Computed values

## α-quartz SiO2 in P3221, B_Si-P_Si pair, charge +1, C1 symmetry, local vibrational mode: the 2nd highest of 2, in a phonon gap
RPBE at r2SCAN's lattice results
remark: its lab check passed, but had no case like this
harmonic frequency: 958 cm^-1